Computed values

Calculations on Ge7Si9 in P1 with r2SCAN + spin-orbit coupling yield a SOC-induced split-off energy of the valence band of 0.16 eV, a valence-band spin-splitting energy of 0.00 meV and a magnitude of the conduction-band spin splitting of 1 meV.
Calculations on Ca4P2Te in I-42d with r2SCAN + spin-orbit coupling yield a SOC-induced split-off energy of the valence band of 0.19 eV, a valence-band spin-splitting energy of 0.00 meV, a valence-band spin-splitting constant of 0.07 eV Å and a magnitude of the conduction-band spin splitting of 1 meV.
Calculations on Cu2CdI3Br in Cm with r2SCAN + spin-orbit coupling yield a SOC-induced split-off energy of the valence band of 0.29 eV, a valence-band spin-splitting energy of 4 meV, a valence-band spin-splitting constant of 0.13 eV Å, a magnitude of the conduction-band spin splitting of 0.00 meV and a conduction-band spin-splitting coefficient α of 0.14 eV Å.
Calculations on Ca2ZnSb2 in P21/c with r2SCAN + spin-orbit coupling yield a SOC-induced split-off energy of the valence band of 0.65 eV, a valence-band spin-splitting energy of 0.00 meV, a valence-band spin-splitting constant of 0.00 eV Å, a magnitude of the conduction-band spin splitting of 0.00 meV and a conduction-band spin-splitting coefficient α of 0.00 eV Å.
With r2SCAN + spin-orbit coupling, we obtain for chalcopyrite LiGaTe2 in I-42d a SOC-induced split-off energy of the valence band of 0.86 eV, a valence-band spin-splitting energy of 7 meV, a valence-band spin-splitting constant of 0.24 eV Å and a magnitude of the conduction-band spin splitting of 3 meV.
With r2SCAN + spin-orbit coupling, we obtain for MgCd2Se2S in Cmc21, #36 a SOC-induced split-off energy of the valence band of 0.28 eV, a valence-band spin-splitting energy of 0.00 meV and a magnitude of the conduction-band spin splitting of 0.00 meV.
Calculations on AuInCl4 in I-4, #82 with r2SCAN + spin-orbit coupling yield a SOC-induced split-off energy of the valence band of 0.24 eV, a valence-band spin-splitting energy of 20 meV, a valence-band spin-splitting constant of 0.15 eV Å and a magnitude of the conduction-band spin splitting of 0.00 meV.
Calculations on sulvanite-type Cu3TaS4 in P-43m with r2SCAN + spin-orbit coupling yield a SOC-induced split-off energy of the valence band of 0.054 eV, a valence-band spin-splitting energy of 0.00 meV, a magnitude of the conduction-band spin splitting of 11 meV and a conduction-band spin-splitting coefficient α of 0.21 eV Å.
Calculations on ZnSiSb2 in I-42d with r2SCAN + spin-orbit coupling yield a SOC-induced split-off energy of the valence band of 0.62 eV, a valence-band spin-splitting energy of 0.00 meV, a valence-band spin-splitting constant of 0.28 eV Å, a magnitude of the conduction-band spin splitting of 29 meV and a conduction-band spin-splitting coefficient α of 0.96 eV Å.
Calculations on AcAgHg2F8 in I-4m2, #119 with r2SCAN + spin-orbit coupling yield a SOC-induced split-off energy of the valence band of 0.20 eV, a valence-band spin-splitting energy of 4 meV and a magnitude of the conduction-band spin splitting of 0.00 meV.
With r2SCAN + spin-orbit coupling, we obtain for chalcopyrite GaAs0.5P0.5 a SOC-induced split-off energy of the valence band of 0.21 eV, a valence-band spin-splitting energy of 0.00 meV and a magnitude of the conduction-band spin splitting of 0.00 meV.
With r2SCAN + spin-orbit coupling, we obtain for ordered Ge0.0625Si0.9375 in P1, #1 a SOC-induced split-off energy of the valence band of 0.063 eV, a valence-band spin-splitting energy of 0.00 meV and a magnitude of the conduction-band spin splitting of 0.00 meV.
Calculations on CaBrCl in P3m1, #156 with r2SCAN + spin-orbit coupling yield a SOC-induced split-off energy of the valence band of 0.43 eV, a valence-band spin-splitting energy of 18 meV, a valence-band spin-splitting constant of 0.20 eV Å and a magnitude of the conduction-band spin splitting of 0.00 meV.
Calculations on B4 MgSe with r2SCAN + spin-orbit coupling yield a SOC-induced split-off energy of the valence band of 0.38 eV, a valence-band spin-splitting energy of 1 meV, a valence-band spin-splitting constant of 0.07 eV Å and a magnitude of the conduction-band spin splitting of 0.00 meV.
With r2SCAN + spin-orbit coupling, we obtain for Ba2BrF3 in P-3m1, #164 a SOC-induced split-off energy of the valence band of 0.45 eV, a valence-band spin-splitting energy of 0.00 meV, a valence-band spin-splitting constant of 0.00 eV Å, a magnitude of the conduction-band spin splitting of 0.00 meV and a conduction-band spin-splitting coefficient α of 0.00 eV Å.
With r2SCAN + spin-orbit coupling, we obtain for CaRhF5 in C2/c, #15 a SOC-induced split-off energy of the valence band of 0.14 eV, a valence-band spin-splitting energy of 0.00 meV, a valence-band spin-splitting constant of 0.00 eV Å, a magnitude of the conduction-band spin splitting of 0.00 meV and a conduction-band spin-splitting coefficient α of 0.00 eV Å.
Calculations on NaCa2LaSe4 in P2/m, #10 with r2SCAN + spin-orbit coupling yield a SOC-induced split-off energy of the valence band of 0.36 eV, a valence-band spin-splitting energy of 0.00 meV, a valence-band spin-splitting constant of 0.00 eV Å, a magnitude of the conduction-band spin splitting of 0.00 meV and a conduction-band spin-splitting coefficient α of 0.00 eV Å.
With r2SCAN + spin-orbit coupling, we obtain for TiMnRhSi in F-43m, #216 a SOC-induced split-off energy of the valence band of 0.008 eV, a valence-band spin-splitting energy of 0.00 meV and a magnitude of the conduction-band spin splitting of 0.00 meV.
Calculations on cubic Na3Sb with r2SCAN + spin-orbit coupling yield a SOC-induced split-off energy of the valence band of 0.54 eV, a valence-band spin-splitting energy of 0.00 meV, a valence-band spin-splitting constant of 0.00 eV Å, a magnitude of the conduction-band spin splitting of 0.00 meV and a conduction-band spin-splitting coefficient α of 0.00 eV Å.
Calculations on ZnInGaTe4 in I-4, #82 with r2SCAN + spin-orbit coupling yield a SOC-induced split-off energy of the valence band of 0.83 eV, a valence-band spin-splitting energy of 0.00 meV, a valence-band spin-splitting constant of 0.12 eV Å, a magnitude of the conduction-band spin splitting of 0.00 meV and a conduction-band spin-splitting coefficient α of 0.11 eV Å.
Calculations on cubic antiperovskite Ca3GeO with r2SCAN + spin-orbit coupling yield a SOC-induced split-off energy of the valence band of 0.16 eV, a valence-band spin-splitting energy of 0.00 meV, a valence-band spin-splitting constant of 0.00 eV Å, a magnitude of the conduction-band spin splitting of 0.00 meV and a conduction-band spin-splitting coefficient α of 0.00 eV Å.
Calculations on Li3YSc2Se6 in C2/m, #12 with r2SCAN + spin-orbit coupling yield a SOC-induced split-off energy of the valence band of 0.42 eV, a valence-band spin-splitting energy of 0.00 meV, a valence-band spin-splitting constant of 0.00 eV Å, a magnitude of the conduction-band spin splitting of 0.00 meV and a conduction-band spin-splitting coefficient α of 0.00 eV Å.
With r2SCAN + spin-orbit coupling, we obtain for CsRbPdF6 in P3m1 a SOC-induced split-off energy of the valence band of 0.21 eV, a valence-band spin-splitting energy of 3 meV and a magnitude of the conduction-band spin splitting of 1 meV.
Calculations on Ga2SnTe in I-42d with r2SCAN + spin-orbit coupling yield a SOC-induced split-off energy of the valence band of 0.63 eV, a valence-band spin-splitting energy of 1 meV, a valence-band spin-splitting constant of 0.15 eV Å, a magnitude of the conduction-band spin splitting of 0.00 meV and a conduction-band spin-splitting coefficient α of 0.21 eV Å.
With r2SCAN + spin-orbit coupling, we obtain for CsHgRhF6 in P312, #149 a SOC-induced split-off energy of the valence band of 0.22 eV, a valence-band spin-splitting energy of 220 meV and a magnitude of the conduction-band spin splitting of 0.00 meV.
Calculations on Zn2SnSe4 in P-42m, #111 with r2SCAN + spin-orbit coupling yield a SOC-induced split-off energy of the valence band of 0.36 eV, a valence-band spin-splitting energy of 0.00 meV, a valence-band spin-splitting constant of 0.15 eV Å and a magnitude of the conduction-band spin splitting of 0.00 meV.
With r2SCAN + spin-orbit coupling, we obtain for Sc2Se3 in C2/c, #15 a SOC-induced split-off energy of the valence band of 0.42 eV, a valence-band spin-splitting energy of 0.00 meV, a valence-band spin-splitting constant of 0.00 eV Å, a magnitude of the conduction-band spin splitting of 0.00 meV and a conduction-band spin-splitting coefficient α of 0.00 eV Å.
Calculations on ordered Cd0.75Zn0.25O in P-43m, #215 with r2SCAN + spin-orbit coupling yield a SOC-induced split-off energy of the valence band of 0.045 eV, a valence-band spin-splitting energy of 0.00 meV and a magnitude of the conduction-band spin splitting of 0.00 meV.
Calculations on ordered MgSn0.5Si0.5As2 in I-4, #82 with r2SCAN + spin-orbit coupling yield a SOC-induced split-off energy of the valence band of 0.29 eV, a valence-band spin-splitting energy of 0.00 meV, a valence-band spin-splitting constant of 0.06 eV Å and a magnitude of the conduction-band spin splitting of 0.00 meV.
With r2SCAN + spin-orbit coupling, we obtain for NaBaIrF6 in P312, #149 a SOC-induced split-off energy of the valence band of 0.76 eV, a valence-band spin-splitting energy of 47 meV and a magnitude of the conduction-band spin splitting of 41 meV.
Calculations on Li2MgSnS4 in I-4, #82 with r2SCAN + spin-orbit coupling yield a SOC-induced split-off energy of the valence band of 0.078 eV, a valence-band spin-splitting energy of 0.00 meV and a magnitude of the conduction-band spin splitting of 0.00 meV.
With r2SCAN + spin-orbit coupling, we obtain for ZnBe2Se3 in Cc, #9 a SOC-induced split-off energy of the valence band of 0.41 eV, a valence-band spin-splitting energy of 1 meV, a valence-band spin-splitting constant of 0.06 eV Å and a magnitude of the conduction-band spin splitting of 0.00 meV.